Computed values

film of hexagonal technetium (10-11) on hafnium oxide (010) [Pbca] by r2SCAN+rVV10 with HSE06 band edges (remark: this method failed a lab check: a barrier's change between two metals on one substrate) → n-type barrier height 1.49 eV, p-type barrier height 4.52 eV